DFT results

Calculations on GeY2Sb2Te7 [P3m1, no. 156] (-1.5% biaxial strain in the (0001) plane) with HSE06@PBE yield a theoretical smallest direct gap of 0.849 eV.